First-principles data

1. CH₃C(C)C(CH₂)CH₃ on Ru(0001): r2SCAN+rVV10//rev-vdW-DF2 (remark: the same calculation in rev-vdW-DF2 missed its lab check) ΔE_f [CH₄(g)/H₂(g) reference] 4.18 eV
2. Ga-Zn-O in the amorphous phase (Ga:Zn at. ratio 2:1), Zn atom (bonded to 4 O; 3.25 Å from the defect) at interstitial H (charge +1; as a hydroxyl; nearest metals Ga at 2.4 Å, Ga at 2.5 Å, Zn at 2.8 Å, Zn at 2.9 Å and Zn at 3.3 Å): HSE06 on r2SCAN geometries (remark: such values missed their lab check; a learned potential made the glass; includes a lasting rearrangement of the glass) ⁶⁷Zn NMR quadrupolar coupling parameter C_Q -10.3 MHz
3. amorphous InGaZnO4 of low density (5.24 g/cm³), O atom (bonded to 2 In and 1 Ga at 1.86 to 2.19 Å), defect-free, quenched sample 8: r2SCAN with semicore states (remark: such values missed their lab check; a learned potential made the glass) ¹⁷O quadrupole coupling C_Q (eQV_zz/h) 4.05 MHz
4. a 5-layer stack of BN in Ab Bc Cb Bc Ab stacking, sites lettered from the bottom, anions in capitals: optB86b-vdW (remark: not checked against measurements) site-averaged electrostatic potential difference φ_2 − φ_1 (layers indexed bottom to top) 161.2 mV, site-averaged electrostatic potential difference φ_3 − φ_2 (layers indexed bottom to top) 5.8 mV, site-averaged electrostatic potential difference φ_4 − φ_3 (layers indexed bottom to top) -5.8 mV, site-averaged electrostatic potential difference φ_5 − φ_4 (layers indexed bottom to top) -161.2 mV
5. extra F atom at an interstitial site in a stack of monoclinic HfO₂(010) between TiN(001) electrodes, embedded 2.3 Å in the electrode at interface 1, 9.4×10¹³ cm⁻²: HSE06 (remark: one site in one model; the defect moves or rebonds away from this site) net Bader charge of the F atom -0.88 e
6. gaseous RhI(CO)3, name: tricarbonyliodorhodium: binary-encounter-Bethe (BEB) theory on Hartree-Fock orbitals with an ωB97M-V threshold (remark: not checked against measurements; Hartree-Fock's electronic state may differ from DFT's) peak value of the total electron ionisation cross-section Q_ion 17.4 Å², electron energy at the ionization cross section maximum 78 eV
7. 4H-SiC, substitutional chromium on the silicon site, 4H polytype, charge -1, spin 3/2, on the quasi-cubic site of Si, about Cs symmetry, nucleus: Si with 4 C at 1.85 to 1.89 Å, 3.08 Å from the atom with the most spin, mean of 4 alike: DD-PBE0 on HSE06 geometries (remark: the isotropic part lacks core polarization) ²⁹Si a_iso -16.4 MHz, axial component b of the ²⁹Si hyperfine tensor (A∥ = a + 2b) -0.75 MHz
8. In-Ga-O in the amorphous phase (In:Ga at. ratio 1:2), O atom (bonded to 2 In and 2 Ga at 1.96 to 2.18 Å), undefected host, quenched structure no. 1: LAK on r2SCAN geometries (remark: such values missed their lab check; a learned potential made the glass) ¹⁷O quadrupole coupling C_Q (eQV_zz/h) -3.27 MHz
9. atomistic model 3 of SiO₂ on the basal planes of 4H-SiC, C atom (bonded to 4 Si at 1.83 to 2.06 Å; 1.8 Å from the defect's centre; 1.1 Å into the 4H-SiC from the interface at the Si face (0001) of 4H-SiC) at a Si dangling bond (backed by three C) (charge +1; 1.0 Å into the 4H-SiC from the interface at the Si face (0001) of 4H-SiC) in a stack: HSE06 ΔSCF (remark: atoms' shifts narrowly missed their lab check; one small model of the interface) ΔBE(C 1s) vs. the interior average of defect-free 4H-SiC 1.43 eV
10. Sr-Mo co-doped m-ZrO₂ (P21/c), 6.25 cat% Sr and 6.25 cat% Mo, unstressed, disorder represented by a single Zr₂₈Sr₂Mo₂O₆₄ quasirandom cell: r2SCAN+rVV10 (remark: not checked against measurements) Hill-averaged bulk modulus 137 GPa, arithmetic mean of the Voigt and Reuss shear moduli 81 GPa
11. one Co atom on free-standing graphene with a six-atom hole (one ring) whose 6 rim atoms each carry one H, at the transition state for passing through: r2SCAN+rVV10 deformation energy of the sheet 1.19 eV
12. HCl adsorbed on Co/Si-terminated CoSi(100) precovered with 16.2 Si per nm², 1.17 nm² cell: RPBE//rev-vdW-DF2 (remark: the same calculation in rev-vdW-DF2 missed its lab check on clean surfaces; the surface itself rearranges; the layer rearranges into a lower form than its reference; the layer is metastable) E_ads (negative if bound) -0.44 eV